1. sapphire (aluminum oxide), carbon-for-aluminum substitution next to a missing aluminum atom, charge +1, spin 3/2, about C1 symmetry, nucleus: Al with 6 O at 1.89 to 1.95 Å, part of the defect, 3.71 Å from the atom with the most spin: PBEsol on HSE06 geometries (remark: a state with opposed spins is lower; the ground state is unsure) ²⁷Al quadrupolar coupling constant 3.60 MHz, N↑ − N↓ in the atom's Voronoi cell 0.000 electrons
2. amorphous InGaZnO4, O atom (bonded to 2 Ga and 1 Zn; 3.51 Å from the defect) at an O vacancy holding two H (charge +2; as one H on metal and a hydroxyl; the missing O was bonded to 2 Ga and 1 Zn; nearest metals Ga at 1.8 Å, Ga at 1.9 Å, Zn at 2.5 Å, Zn at 3.9 Å and Ga at 3.9 Å): HSE06 on r²SCAN geometries (remark: such values missed their lab check; a learned potential made the glass) ¹⁷O QCC (C_Q) 5.00 MHz
3. bare Cu(111), one impact of a neutral 35 eV Ar atom, incident along the normal, aimed at a point 0.1 Å from the highest Cu atom, on a line that passes 0.10 Å from Cu at the top and 1.36 Å from Cu 2.1 Å below the top, slab at 0 K: r²SCAN molecular dynamics (remark: not checked against measurements; one trajectory, not a mean) kinetic energy E_k of Ar after scattering from the surface 4.05 eV, retained energy fraction of reflected Ar 11.6 %, θ_out of reflected Ar w.r.t. the surface normal 16 deg, angular deflection of the scattered argon from its initial direction 164 deg
4. Si(111) with one Cl on each top Si atom, etch step (*Si)2SiCl2 + HCl(g) → (*Si)SiCl3 + *SiH (HCl breaking the Si-Si back bond; once the site has reacted with 1 HCl), 1.15 nm² slab cell: transition-state theory on RPBE//r²SCAN+rVV10 (remark: r2SCAN+rVV10 missed its lab check on barriers; includes the strain of a crowded layer) lg(r/s⁻¹) per free surface site at 25 °C, starting from the gas at a pressure of 1 Torr -49.0, lg(r/s⁻¹) per free surface site at 250 °C, starting from the gas at a pressure of 1 Torr -26.7, lg(r/s⁻¹) per free surface site at 600 °C, starting from the gas at a pressure of 1 Torr -14.7
5. O out-diffusion at the Si-terminated C54-TiSi2(111) surface, axes a < b < c, 1.5 O atoms/nm², from its most stable site 2.15 to 4.3 Å deep to that up to 2.15 Å deep: BEEF-vdW + harmonic transition-state theory on rescaled rev-vdW-DF2 geometries and vibrations (remark: not checked against measurements; the clean surface is partly reconstructed) log₁₀(k/s⁻¹) at 200 °C 8.0, log₁₀(k/s⁻¹) at 300 °C 8.9, log₁₀(k/s⁻¹) at 400 °C 9.5
6. 4H-silicon carbide, aluminum-for-carbon substitution, minimum-energy configuration at every charge state: r²SCAN (remark: the same atoms are lower as another defect; its two charges lie on unlike sites or axes; not checked against measurements) ε(-/0) − E_v 1.53 eV, pressure coefficient of the energy separation from the VBM up to the (0/-1) level 9 meV/GPa, pressure coefficient of the depth of the (0/-1) charge transition level below the conduction band edge -7 meV/GPa; vs expt.: SiC (4H, P63mc): defect level above the valence band = 198 meV (for Al, 298 K, acceptor, hexagonal site)
7. a-TiO2, one Ar atom, static structure, most stable location in one simulation box, center-to-nearest-atom distance in undisturbed glass: 2.34 Å, shortest contact: Ar···O 2.63 Å: r²SCAN+rVV10 (remark: a learned potential made the glass) Ar Bader charge -0.01 e, Δr_max of the host atoms 0.30 Å, host strain energy 0.39 eV
8. cubic CsAuCl3, after r2SCAN structural relaxation: r²SCAN + SOC + Boltzmann transport with a constant mean free path (remark: the same calculation in r2SCAN missed its lab check; without dispersion, so weakly bound layers or chains may lie too far apart) apparent charge-carrier density from the modulus of the mean Hall constant at 295 K 1.25 ×10²² cm⁻³, Hall mobility at 295 K normalized to a 1 nm mean free path 1.63 cm²/Vs
9. hydroxylated m-HfO2(-111) with terminal and bridging OH coverages of 2.3 and 2.3 nm⁻², surface Hf atom (bonded to 6 O, and to O of the adsorbate; 1.6 Å below the adsorbate-free surface's top heavy atom; one of 2 alike) beside the adsorbed product of the step O-H* + Si(OEt)4 → O-Si(OEt)3* + EtOH, surface concentration Γ = 0.76 nm⁻²: r²SCAN ΔSCF on r²SCAN+rVV10 geometries (remark: its lab check passed, but had no case like this; the product may have lower forms; less sure for a transition metal in a compound) ΔE_B(Hf 4f7/2) relative to the substrate line 0.18 eV, Hf 4f7/2 BE shift from the substrate line (initial-state part only) 0.05 eV, Hf 4f7/2 XPS shift due to final-state effects, measured from the substrate's own peak 0.13 eV
10. t-phase Hf0.5Zr0.5O2 (P42/nmc) with 6.25% Sc (cation-site basis) and 1.56% compensating O vacancies (O-site basis), lattice-matched to the polar phase's (001) plane under -2% biaxial strain, own minimum-energy orientation, cation disorder from a single Hf15Zr15Sc2O63 SQS: r²SCAN (remark: not checked against measurements) ε_∞ (mean) 4.90
11. a-SiO2 with a surface OH coverage of 4.1 per nm², dimethylbis(methylcyclopentadienyl)hafnium adsorbed on a full inhibitor layer of bis(dimethylamino)dimethylsilane (bound by SiMe2(NMe2)2 + H* → SiC4H12N* + C2H7N; 2.1 per nm²), less one molecule per cell,, in-plane cell area 1.45 nm²: ωB97M-V//r²SCAN+rVV10 (remark: not checked against measurements; one patch of a glass that a learned potential made; the reference layer relaxed to a lower form; the slab has a lower form) E_ads of the molecule (negative = bound) -1.05 eV
12. ZrBe5 [P6/mmm], r2SCAN structure: PBEsol Fermi velocity averaged over the Fermi surface 4.76 ×10⁵ m/s
13. Pt [Fm-3m], coherent twin boundary on (111), under 2% tensile biaxial strain in the plane: r²SCAN (remark: rough) normal displacement across the fault (positive for expansion) 0.03 Å
14. the reaction Mo(CH3C(O)CHC(CH2)O)* → Mo* + CH3C(O)CHC(CH2)O* on Mo(111): RPBE//rev-vdW-DF2 (remark: the barrier may be far too high, as the path may not begin at the reactant's lowest pose) activation barrier relative to the adsorbed reactant 0.29 eV
15. glassy phosphosilicate network of composition Si32P4O74 with 0.125 P atoms per Si, reaction P-O + H2O → P-OH + H-O of one molecule with one P-O bond, averaged over 3 representative bonds: r²SCAN on r²SCAN+rVV10 geometries (remark: the same calculation in r2SCAN+rVV10 missed its lab check on reaction energies; the glass is a bond-switching model) E(product) − E(empty glass) − E(free molecule) 0.29 eV
16. Pca2₁ HfO2 with La on 3.12% and Ta on 3.12% of the cation sites, cell and ions relaxed to zero stress, single Hf30LaTaO64 SQS cell: r²SCAN (remark: not checked against measurements) cell parameter a 5.263 Å, b 5.049 Å, c 5.078 Å
17. monoclinic Ga2O3 (β phase, C2/m) with a substitutional Ti density of 9.5×10²⁰/cm³ (2.5% of the Ga lattice sites), r2SCAN cell dimensions of the dopant-free crystal, periodic neutral dopants on 6-coordinate sites with O ligands, spin-orbit effects excluded: TASK on r²SCAN geometries (remark: not checked against measurements) spin magnetic moment per dopant atom 0.99 μ_B, μ(Ti) 0.93 μ_B, magnetic moment on the atoms neighboring Ti -0.10 μ_B
18. cubic aluminum [Fm-3m], cleavage through a sheet of Sb on Al sites in the (111) plane, Sb coverage 3.63 atoms nm⁻² or 1 per 4 primitive 1×1 cells, no net cell charge, cleavage through a 2.30 Å interlayer gap: r²SCAN tensile stress across the cleavage plane when rigidly opened by 0.25 Å 7.49 GPa, tensile stress across the cleavage plane when rigidly opened by 0.45 Å 9.28 GPa, tensile stress across the cleavage plane when rigidly opened by 0.65 Å 8.72 GPa, tensile stress across the cleavage plane when rigidly opened by 0.9 Å 7.20 GPa, tensile stress across the cleavage plane when rigidly opened by 1.4 Å 4.53 GPa, tensile stress across the cleavage plane when rigidly opened by 2.2 Å 2.13 GPa
19. a regular Ga-O bond near the interface of amorphous Al2O3 on β-Ga2O3(-201), 1.8 Å into the β-Ga2O3 from interface 1, total charge 0, reaction: Ga-O + H2 → Ga-H + H-O: r²SCAN (remark: one path at one site in one model; an end point may not be fully relaxed; the reactants have a lower arrangement; not checked against measurements) energy of the reaction-path starting point relative to the neutral site and H2 at infinite separation 2.17 eV
20. clean Rh(111) surface, Cl atom (bonded to Ta, and to 2 Rh of the surface; one of 2 alike) of intact adsorbed TaCl5, surface concentration Γ = 1.01 nm⁻²: RPBE ΔSCF on r²SCAN+rVV10 geometries (remark: its lab check passed, but had no case like this) Cl 2p3/2 core-electron binding energy (CEBE) from E_F on a scale anchored to one measured line 198.76 eV
21. (21-31) boundary between twin-related grains of close-packed hexagonal Os: r²SCAN (remark: this method missed its lab check) GBE 2.339 J/m^2, excess volume per area, ΔV/A 0.33 Å
22. amorphous indium gallium zinc oxide with an atomic ratio of In:Ga:Zn = 4:2:3, In atom (bonded to 6 O; 3.22 Å from the defect) at an O vacancy holding one H (charge +1; as H on metal; the missing O was bonded to 3 In; nearest metals In at 2.0 Å, In at 2.2 Å, In at 2.2 Å, Ga at 3.0 Å and Zn at 3.1 Å): r²SCAN (remark: such values missed their lab check, which had only other elements; a learned potential made the glass) quadrupole coupling constant C_Q of ¹¹⁵In -268 MHz, EFG asymmetry parameter η 0.34
23. the reaction SiCl2F* → SiCl2* + F* on Si-terminated tetragonal MoSi2(112): harmonic transition-state theory on RPBE//rev-vdW-DF2 (remark: the saddle has no imaginary mode on a rigid slab) base-10 logarithm of the forward reaction rate constant in s⁻¹ at 200 °C 4.3, base-10 logarithm of the forward reaction rate constant in s⁻¹ at 300 °C 5.7, base-10 logarithm of the forward reaction rate constant in s⁻¹ at 400 °C 6.6, log₁₀(k_−1/s⁻¹), reverse step, per site with θ = 1 for each reacting adsorbate, T = 300 °C 5.7
24. vapor-phase elimination of atomic F from ZrF(OH) to give Zr(OH): CCSD(T)//ωB97X-D3(BJ) (remark: not checked against measurements; a ground state's spin is unsure) D_0 6.53 eV